HSEsol run on Al2Cu4Ni in Cm finished: density of states within about 0.2 eV of the Fermi level = 0.245 states/eV per atom
r2SCAN run on Cu9Ca2Sr in C2/m, (100)-oriented surface, slab thickness = 8.4 Å finished: surface energy = 0.97 J/m²
HSE06 run on In3CuAg4 in P3m1, (11-20)-oriented surface, slab thickness = 4.6 Å (remark: doubtful: it includes the strain energy of another functional's geometry) finished: surface energy = 0.67 J/m²
PBEsol run on Al3Pd2IrY3 in P-62m, (10-10)-oriented surface, slab thickness = 6.0 Å finished: work function = 3.00 eV
HSE06 run on AmOCl in P4/nmm, (100)-oriented surface, slab thickness = 3.9 Å finished: magnetic moment = 2.00 μB per atom
HSE06 run on Ca4Mg in Cc, neutral N interstitial, 30-atom cell, Ca-rich (remark: doubtful: it includes the strain energy of another functional's geometry) finished: formation energy = -1.81 eV
HSE06 run on Ta6Nb, (100) film, about 10 Å thick ({210} on the underlying cubic axes), with V for the outermost Ta finished: work function = 4.20 eV
r2SCAN run on CoRhW2 in I4/mmm, W-site vanadium, 1/16 substitution finished: density of states within about 0.4 eV of the Fermi level = 0.570 states/eV per atom